We ran r²SCAN+rVV10 on hexagonal Ba6Mg2Bi [P-62m] (remark: the magnetic order is undecided) and found that its maximum local magnetic moment is 0.12 Bohr magnetons, its volume magnetization μ0M is 0.00 T, its absolute DOS spin polarization at EF is 0.00 % and its FM stabilisation energy against the most favourable competing order is -3 meV per magnetic atom.

When monoclinic V2O5 [C2/m] is calculated with r²SCAN+U+rVV10, the density is 3.32 g cm⁻³ and the energy relative to competing phases is 51 meV/atom. Measurements on V2O5 (rhombic, Pmmn) find a density of 3.357 g/cm³ (291 K).

We ran DFT-r2SCAN on a cubic PdInGa(331) slab [F-43m] and found that its specific surface energy is 0.9 J/m².

When orthorhombic ZnS [Cmcm] is calculated with DFT-HSE06, the calculated energy gap is 3.3 eV. As measured, ZnS (phase not stated) has a band gap of 3.68 eV (bulk, approximate value).

We ran r²SCAN with independent particles and HSE06's gap, at 589 nm on trigonal Si5C5H2 [P3m1] (gap: HSE06, wavelength: 589, thickness: 500) and found that its refractive index at 589 nm (for photon energies below the direct gap) is 2.37 and its birefringence Δn at 589 nm for a photon energy below the direct gap is 0.033.

We ran DFT-HSE06 on rhombohedral SbAsTe3 [R3m] (remark: without spin-orbit coupling) and found that its calculated energy gap is 0.4 eV.

When interstitial Ne in Hf2GeSiO8 [I-4] is calculated with the study of a defect (r²SCAN, against HSE06's band edges), the ΔHf of the defect at EF = E_VBM + Eg/2 in its most favorable growth limit is 4.23 eV and the formation energy of the interstitial with the Fermi level at midgap, referenced to the pure element is 4.23 eV.

We ran DFT-r2SCAN on a ReO3-type AlF3(211) slab and found that its specific surface energy is 1.1 J/m².

We ran r²SCAN+rVV10 with the gap of HSE06, with independent particles on monoclinic AgGaP2S6 [C2] (gap: HSE06) and found that its layer thickness d (OD = 3, λ = 193 nm) is 61 nm, its Re(ñ) of the film at 193 nm is 2.77 and its extinction coefficient k of the film at 193 nm is 1.66.

We ran r²SCAN+rVV10 on tetragonal NaLi2Co4Ga5 [P4/nmm] and found that its average volume per atom is 15 Å3/atom.

When orthorhombic CuCrO4 [Cmcm] is calculated with r²SCAN+U+rVV10, the ΔEf is -1.3 eV/atom.

When orthorhombic AlZr3Ge2Se3 [Pmmn] is calculated with DFT-r2SCAN, the G is 76 GPa and the tensile modulus is 186 GPa.

When AgAl3P2Te2 [P-4m2] (face: (0 0 1)) is calculated with r²SCAN+rVV10, with faces that a learned potential relaxed and DFT didn't, the formation energy of a 5 nm nanoparticle from MLIP-relaxed slabs (no DFT relaxation) is -0.366 eV/atom.

We ran r²SCAN+rVV10 on rhombohedral CsTa3O6 [R-3] and found that its G is 43 GPa and its tensile modulus is 112 GPa.

When monoclinic LiAgZnGaAlS5 [P21] is calculated with DFT-HSE06, the magnetic moment per atom is 0.0 μ_B/atom.

We ran DFT-r2SCAN on cubic MgPdS [F-43m] and found that its magnetic moment per atom is 0.0 μ_B/atom.

When tetragonal SrTb3Sc2Mg2Ge4H3 [P4/nmm] is calculated with DFT-r2SCAN, the density is 5.82 g cm⁻³, the energy relative to competing phases is 93 meV/atom and the electronic DOS g(EF) is 0.19 per eV per atom.

We ran DFT-r2SCAN on orthorhombic Ba4Zr27InPb4 [Cmm2] and found that its density is 6.44 g cm⁻³, its energy relative to competing phases is 125 meV/atom, its cohesive energy is 4.96 eV/atom and its electronic DOS g(EF) is 0.67 per eV per atom.

We ran r²SCAN+U on La2NiGaO6 [C2/m] and found that its B0 is 166 GPa.

When triclinic Li5Ni2Co3O10 [P-1] is calculated with DFT-r2SCAN, the density is 5.01 g cm⁻³, the energy relative to competing phases is 5 meV/atom and the cohesive energy is 4.66 eV/atom.

When cubic In4SiS8 [F-43m] is calculated with DFT-r2SCAN, the average volume per atom is 22 Å3/atom.

We ran r²SCAN+U on cubic Sr8Fe7WO24 [Pm-3m] and found that its average volume per atom is 12 Å3/atom.

We ran DFT-HSE06 on orthorhombic Bi2Mo3O12 [Pba2] and found that its calculated energy gap is 4.6 eV. In the lab, Bi2Mo3O12 (P21/c) shows a band gap of 2.88 eV.

When rhombohedral Mg9Zn2As4Te5 [R-3m] is calculated with r²SCAN+rVV10, the G is 30 GPa and the tensile modulus is 78 GPa.